DFT results

NaO₂F₂ (No. 12)
functional: AM05
electronic density of states near the Fermi level (within about 0.2 eV): 0.530 states/eV per atom

Y₂SnC (No. 166)
functional: HSE06 hybrid DFT
calculated band gap Eg: 0.00 eV